HSE06 gives the point defect Cr_Zn in wurtzite zinc oxide [P63mc, No. 186] (charge +1, spin 3/2, about Cs symmetry, nucleus: Zn with 4 O at 1.95 to 2.03 Å, 3.29 Å from the atom with the most spin, mean of 2 alike) a zinc-67 nuclear quadrupole coupling constant (NQCC) of 10.8 MHz, a nuclear quadrupole coupling asymmetry η of 0.21, a spin density integrated over the atom's Voronoi cell of 0.004 electrons, a net s-electron spin within the atom's projector augmented-wave sphere of 0.002 electrons, an atomic p spin population ρ_p (PAW sphere) of 0.002 electrons and an atomic d spin population ρ_d (PAW sphere) of 0.001 electrons.

PBEsol ΔSCF on r2SCAN+rVV10 geometries gives a C atom (bonded to N and 3 C; one of 2 alike) of intact adsorbed W(NtBu)2(NMe2)2 on clean Ir(111) (coverage = 0.63/nm2) (remark: its lab check passed, but had no case like this; a charge-transfer final state, so the main line may lie higher) a C 1s core-level binding energy relative to E_F (calibrated against one experimental peak) of 286.22 eV.

LAK on r2SCAN geometries gives α-Ga2O3 (R-3c) doped with Hf on 1.56% of the Ga sites (6.5×10²⁰ cm⁻³) (without spin-orbit coupling, periodic arrangement of neutral dopant atoms, undoped bulk r2SCAN cell dimensions) (remark: not checked against measurements) a valence-band shift ΔE_v relative to the undoped crystal, aligned at the host cores of -0.028 eV, a fraction of spectral weight preserved at the valence band edge of 97 %, a fraction of the valence band edge state on hafnium of 0.0 %, a CBM shift upon doping, with host-core alignment of 0.022 eV, a fraction of spectral weight preserved at the conduction band edge of 99 % and a hafnium character of the conduction band edge of 0.3 %.

LAK on r2SCAN geometries predicts that a Ga atom (bonded to 5 O at 1.83 to 2.29 Å) in a-In–Ga–Zn–O with cation ratio In:Ga:Zn = 1:1:2 (pristine, quenched model 8) (remark: such values missed their lab check; a learned potential made the glass) has a gallium-71 quadrupolar coupling C_Q of 17.3 MHz.